Computed values

DFT-PBEsol run on AlNdH6 (space group R-3m), (11-20) surface, 15.7 Å slab (remark: doubtful) finished: ionisation energy = 4.79 eV
DFT (LDA) run on MnK2H6 (space group Fm-3m) finished: volume per atom = 13.4 Å³ per atom